At the r2SCAN+rVV10 level, PdS2(001) (Pbca) on Si(100) (Fd-3m) shows an ideal work of separation (W_sep) of 0.869 J/m2, a minimum interfacial distance of 2.47 Å and an interface dipole potential of -0.168 eV.

According to r2SCAN+rVV10 with HSE06 band edges, Pm-3m K3AuO(110) on Fd-3m La2Sn2O7(100) has a ΔEv (K3AuO relative to La2Sn2O7) of 1.77 eV and a ΔEc (K3AuO relative to La2Sn2O7) of -1.26 eV.

At the a learned potential, on a structure that it relaxed and DFT didn't level, VPd2 [Immm] (partner: MgO(001), face: (1 1 0)) shows an adhesion energy per unit area on MgO(001) from a machine-learned interatomic potential (geometry optimized with the same potential, not DFT) of 0.74 J/m2, a wetting ratio with the (001) surface of MgO predicted by a machine-learning force field on a geometry optimised by that force field and not by DFT of 0.16 and a γ_int with MgO(001) (MLIP energy and relaxed geometry, no DFT relaxation) of 2.77 J/m2.

At the DFT-r2SCAN level, Ti2B [I4/mcm] shows a magnetic moment of 0.00 Bohr magnetons per atom.

At the r2SCAN+rVV10 level, Ag2SiTe3 [Imm2] shows a magnetic moment of 0.00 Bohr magnetons per atom.

At the HSE06+SOC level, the GaN/In0.0625Ga0.9375N heterojunction on GaN(10−10) (remark: this method failed a lab check: barrier for holes) shows a ΔEv (GaN relative to In0.0625Ga0.9375N) of -0.0750 eV.

At the r2SCAN+rVV10 level, Sn(110) (I4_1/amd) on Ni(110) (Fm-3m), fit 3 shows an ideal work of separation (W_sep) of 3.10 J/m2, a minimum interfacial distance of 2.47 Å and a contact potential of 0.256 eV.

At the r2SCAN+rVV10 level, AlGaN2(110) (Pmc2_1) [wurtzite (10-10)] on Se(10-10) (P3_121), fit 2 shows an ideal work of separation (W_sep) of 0.627 J/m2, a minimum interfacial distance of 2.49 Å and an interface dipole potential of 0.345 eV.

At the r2SCAN+rVV10 with HSE06 band edges level, an AlInAs2(100) (P-4m2) [zincblende (110)]/Rb2O(111) (Fm-3m) junction shows a ΔEv (AlInAs2 relative to Rb2O) of -0.473 eV and a ΔEc (AlInAs2 relative to Rb2O) of -1.82 eV.

At the r2SCAN+rVV10 level, TaMoN(001) (P4/nmm) on ScNbO4(010) (P2/c), fit 2 shows a minimum interfacial distance of 2.08 Å and an interface dipole potential of -0.651 eV.

At the r2SCAN+rVV10 level, Fm-3m Pd(110) on R-3m SrNiF6(11-20) (remark: this method failed a lab check: work of separation) shows an ideal work of separation (W_sep) of 1.39 J/m2.

At the r2SCAN+rVV10 level, InGaO3(10-12) (P6_3/mmc) on Ag3PS4(100) (Pmn2_1) shows an ideal work of separation (W_sep) of 0.798 J/m2, a minimum interfacial distance of 2.08 Å and an interface dipole potential of 0.725 eV.

At the r2SCAN+rVV10 level, Pnma YScO3(100) on Cmc21 HfGeTe4(010) shows an ideal work of separation (W_sep) of 0.397 J/m2, a minimum interfacial distance of 2.54 Å and an interface dipole potential of -0.310 eV.

According to r2SCAN+rVV10, GaPO4(0001) (P3_121) on BN(0001) (P6_3/mmc) has an ideal work of separation (W_sep) of 0.406 J/m2, a minimum interfacial distance of 1.74 Å and an interface dipole potential of 2.22 eV.

At the r2SCAN+rVV10 level, CuAl2(110) (I4/mcm) on YB6(110) (Pm-3m), fit 3 shows an ideal work of separation (W_sep) of 2.24 J/m2, a minimum interfacial distance of 2.15 Å and a contact potential of -1.20 eV.

At the r2SCAN+rVV10 level, TiC(100) (Fm-3m) on Ge(100) (Fd-3m) (remark: this method failed a lab check: work of separation) shows an ideal work of separation (W_sep) of 1.34 J/m2.

According to r2SCAN+rVV10 with HSE06 band edges, a Ti(0001) (P6_3/mmc)/BN(0001) (P6_3/mmc) Schottky contact (remark: this method failed a lab check: a barrier's change between two metals on one substrate) has an n-type barrier height of 2.01 eV and a p-type barrier height of 3.51 eV.

According to r2SCAN+rVV10, a vertical WSeTe/WTeSe heterostructure of monolayers has a binding energy between the layers of 17.8 meV/Å², a van der Waals gap of 3.72 Å and an interface dipole energy of -0.0946 eV.

According to r2SCAN+rVV10, LuPd(100) (Pm-3m) on LaCuO2(11-20) (R-3m) (remark: this method failed a lab check: work of separation) has an ideal work of separation (W_sep) of 2.41 J/m2.

At the r2SCAN+rVV10 with HSE06 band edges level, a ScGe(010) (Cmcm)/BaTiO3(11-20) (R3m) Schottky contact (remark: this method failed a lab check: a barrier's change between two metals on one substrate) shows an n-type barrier height of 0.237 eV and a p-type barrier height of 3.43 eV.

At the HSE06+SOC level, the Cd0.6875Mg0.3125S/Zn0.5625Mg0.4375S0.75Se0.25 heterojunction on ZnSe0.8125Te0.1875(110) shows a ΔEc (Zn0.5625Mg0.4375S0.75Se0.25 relative to Cd0.6875Mg0.3125S) of 0.477 eV, a ΔEv (Cd0.6875Mg0.3125S relative to Zn0.5625Mg0.4375S0.75Se0.25) of -0.150 eV, a theoretical Eg(Cd0.6875Mg0.3125S) of 2.70 eV and a theoretical Eg(Zn0.5625Mg0.4375S0.75Se0.25) of 3.03 eV.

At the r2SCAN+rVV10 level, P63/mmc Hf3Al3C5(0001) on F-43m CdSe(110) (remark: this method failed a lab check: work of separation) shows an ideal work of separation (W_sep) of 1.55 J/m2.

At the r2SCAN+rVV10 with HSE06 band edges level, a Cu3NbS4(110) (P-43m)/ZnS(110) (F-43m) junction shows a ΔEv (Cu3NbS4 relative to ZnS) of 0.803 eV and a ΔEc (Cu3NbS4 relative to ZnS) of -0.0225 eV.

According to r2SCAN+rVV10, MnF2(100) (P4_2/mnm) on BaSnO3(110) (Pm-3m) has an ideal work of separation (W_sep) of 1.80 J/m2, a minimum interfacial distance of 1.97 Å and an interface dipole potential of 0.546 eV.

At the r2SCAN+rVV10 level, In(110) (I4/mmm) on LaZn5(10-10) (P6/mmm), fit 2 shows an ideal work of separation (W_sep) of 1.90 J/m2, a minimum interfacial distance of 2.60 Å and a contact potential of 0.0822 eV.

According to r2SCAN+rVV10, LiNbO2(0001) (P6_3/mmc) on Si3N4(10-10) (P31c) has an ideal work of separation (W_sep) of 2.24 J/m2, a minimum interfacial distance of 1.64 Å and an interface dipole potential of -1.98 eV.

At the r2SCAN+rVV10 with HSE06 band edges level, a BaTiO3(110) (P4mm)/CaO(100) (Fm-3m) junction shows a ΔEv (BaTiO3 relative to CaO) of -1.22 eV and a ΔEc (BaTiO3 relative to CaO) of -3.25 eV.

According to r2SCAN+rVV10 with HSE06 band edges, a LiO(0001) (P6_3/mmc)/CaWO4(101) (I4_1/a) junction has a ΔEv (LiO relative to CaWO4) of 1.54 eV and a ΔEc (LiO relative to CaWO4) of 0.316 eV.

According to r2SCAN+rVV10, K2SiF6(111) (Fm-3m) on La2O2S(0001) (P-3m1) has an ideal work of separation (W_sep) of 0.277 J/m2, a minimum interfacial distance of 2.75 Å and an interface dipole potential of -0.850 eV.

At the r2SCAN+rVV10 level, Fd-3m C(110) on Ama2 Sr2SnS4(100), fit 2 shows a minimum interfacial distance of 2.05 Å.

According to r2SCAN+rVV10, Ag2SiO3(010) (P2_12_12_1) on CoF2(100) (P4_2/mnm) has an ideal work of separation (W_sep) of 0.715 J/m2, a minimum interfacial distance of 1.88 Å and an interface dipole potential of -0.320 eV.

At the r2SCAN+rVV10 level, NiSb(0001) (P6_3/mmc) on GaAs(110) (F-43m), fit 4 shows a minimum interfacial distance of 2.23 Å and an interface dipole potential of -0.143 eV.